Calculated properties

reduced-density amorphous InGaZnO4 (ρ = 5.53 g cm⁻³), O atom (neighbours Ga at 1.82 Å (which has 4 O), Ga at 1.84 Å (4 O), Zn at 1.97 Å (3 O); 2.66 Å from the defect) at an O vacancy (charge 0; the missing O was bonded to 2 Ga and 2 Zn; nearest metals Ga at 1.2 Å, Zn at 1.8 Å, Zn at 1.9 Å, Ga at 2.6 Å and Ga at 2.9 Å) | r2SCAN with half a core hole (remark: such values missed their lab check; a learned potential made the glass) | shift of the onset of the O K-edge absorption (relative to the same atom without the defect) -0.17 eV | shift of the centroid of the O K-edge absorption (relative to the same atom without the defect) -0.12 eV
a-In-Ga-O (cation ratio In:Ga = 3:1), O atom (of a hydroxyl; neighbours Ga at 2.05 Å (which has 6 O), In at 2.15 Å (6 O); H at 0.973 Å; 0.97 Å from the defect) at interstitial H (charge +1; as a hydroxyl; nearest metals Ga at 2.2 Å, In at 2.6 Å, In at 3.0 Å, Ga at 3.1 Å and In at 3.2 Å) | r2SCAN with a full core hole (remark: such values missed their lab check; a learned potential made the glass) | shift of the onset of the O K-edge absorption (relative to the same atom without the defect) 2.15 eV | shift of the centroid of the O K-edge absorption (relative to the same atom without the defect) 0.96 eV